{"formula": "CdSeTe₂Zn₂", "sg": "I-4m2, tetragonal", "case": "(100) facet, thickness t = 10.7 Å", "xc": "LDA", "E_vac − E_VBM [eV]": 5.39}
{"formula": "SSeZr", "sg": "Pnma, orthorhombic", "case": "(010) facet, thickness t = 5.8 Å", "xc": "HSE06", "E_vac − E_VBM [eV]": 5.44}